[DFT-r2SCAN] LiBa4Ta3N8 (P21/c): magnetic moment = 0.00 μB per atom
[DFT-r2SCAN] TaW2Mo (P1): volume = 16.3 Å³ per atom
[DFT-r2SCAN] K2BeSiS4 (C2): shear modulus = 11 GPa, Young's modulus = 28 GPa
[r2SCANh] AgBiNiTeO6 (Pc): calculated least direct gap = 3.07 eV, density = 8.25 g/cm³, energy above competing phases = 67 meV/atom
[DFT-r2SCAN] Th2Ir2In (Cmmm): formation energy = -0.92 eV per atom
[DFT-HSE06] Sb2O5 (C2/c): formation energy = -1.24 eV per atom; vs measured: formation enthalpy = -971.9 kJ/mol (298 K)
[DFT-r2SCAN] BaAu2SnS4 (C2221): density = 6.19 g/cm³, energy above competing phases = -26 meV/atom, cohesive energy = 3.90 eV/atom; vs measured: density = 6.34 g/cm³ (orthorhombic, calculated from lattice parameters)
[DFT-r2SCAN] FeSiN2 (Pna21): magnetic moment = 0.00 μB per atom